First-principles data

At the PBEsol on r²SCAN+rVV10 geometries level, Mg in place of Hf at the 180° domain wall on (100) in polar orthorhombic (Pca21) Hf0.5Zr0.5O2 (with the tetragonal pattern reversed and the polar layers in register, cations ordered in planes that alternate along c, charge -2, defect at (0, 0, 0) of the non-polar parent's cell, one defect per 51 Å² of wall, wall moving with oxygen crossing the cation plane) (remark: not checked against measurements) shows a ΔE‡ for motion of the undefected domain wall, same area of wall of 0.116 eV.

At the HSE06 on r²SCAN+rVV10 geometries level, Si in place of Hf at the 180° domain wall on (010) in polar orthorhombic (Pca21) Hf0.5Zr0.5O2 (with the tetragonal pattern reversed and the polar layers in register, which is locally Pbca, cations ordered in planes that alternate along c, at +1% biaxial strain across the polar axis, charge 0, defect at (0, 0, 0) of the non-polar parent's cell, one defect per 53 Å² of wall, wall moving with oxygen crossing the cation plane) (remark: not checked against measurements) shows a ΔE‡ for motion of the undefected domain wall, same area of wall of 0.897 eV.

According to r²SCAN+rVV10, Hf substituting for Zn at the 180° domain wall on (21-30) in wurtzite ZnO (IDB* wall with one kink per 2.5 unit cells, moving by kink propagation, q = +2, wall area per defect 89 Å²) (remark: not checked against measurements) has a ΔE‡ for motion of the undefected domain wall, same area of wall of 0.491 eV.

According to r²SCAN+rVV10, La dopant on the Hf site at the 180° (010) domain wall in orthorhombic Pca2_1 HfO2 (same tetragonal pattern either side, aligned polar layers, biaxial strain of +1% across the polar axis, charge state -1, defect position (0, 0, 0) relative to the non-polar parent cell, one defect per 53 Å² of wall, wall stepping with oxygen held in its cation tetrahedron) (remark: not checked against measurements) has a ΔE‡ for motion of the undefected domain wall, same area of wall of 0.315 eV.

At the HSE06 on r²SCAN+rVV10 geometries level, Al dopant on the Hf site at the 180° (010) domain wall in orthorhombic Pca2_1 HfO2 (same tetragonal pattern either side, aligned polar layers, biaxial strain of -2% across the polar axis, charge state -1, defect position (0, 0, 0) relative to the non-polar parent cell, one defect per 52 Å² of wall, wall stepping with oxygen held in its cation tetrahedron) (remark: not checked against measurements) shows a ΔE‡ for motion of the undefected domain wall, same area of wall of 0.136 eV.

According to r²SCAN+rVV10, a vacancy of O at the head-to-tail 90° domain wall on (011) in polar orthorhombic (Pca21) Hf0.5Zr0.5O2 (a twin that exchanges b and c, by the operation (a,c,b), cations ordered in planes that alternate along a, charge 0, defect at (0.25, 0.75, 0.75) of the non-polar parent's cell, 3-fold O site, one defect per 75 Å² of wall, wall moving with oxygen staying in its cation tetrahedron) (remark: not checked against measurements) has a ΔE‡ for motion of the undefected domain wall, same area of wall of 0.067 eV.

According to r²SCAN+rVV10, Sc in place of Ti at the 180° domain wall on (100) in tetragonal BaTiO3 (with a and b clamped to SrTiO3, charge -1, defect at (0.5, 0.5, 0.5) of the non-polar parent's cell, one defect per 65 Å² of wall, wall moving held flat) (remark: not checked against measurements) has a ΔE‡ for motion of the undefected domain wall, same area of wall of 0.321 eV.

At the r²SCAN on r²SCAN+rVV10 geometries level, Be substituting for Ga at the 180° domain wall on (21-30) in wurtzite GaN (IDB* wall with one kink per 2.5 unit cells, moving by kink propagation, q = -1, wall area per defect 87 Å²) (remark: not checked against measurements) shows a ΔE‡ for motion of the undefected domain wall, same area of wall of 1.135 eV.